1. PO2 (space group Im-3): HSE06+D3(BJ) (remark: without LO-TO splitting) highest optical phonon frequency at Γ 1502 1/cm
2. PtSSe (space group C2/m): optPBE-vdW lowest zone-centre optic mode frequency (negative when imaginary) 93.34 1/cm